ZrCp2Cl2 adsorbed on Si-terminated ZrSi2(021) (axes c < a < b) was studied in rev-vdW-DF2, where its nearest-neighbour Zr_ads–Si_surf distance equals 3.06 Å, its nearest-neighbour Cl_ads–Zr_surf distance equals 2.71 Å, its longest zirconium-carbon bond length in the adsorbate equals 2.59 Å, its d_max(C-C) within the adsorbate equals 1.43 Å and its longest zirconium-chlorine bond length in the adsorbate equals 2.60 Å.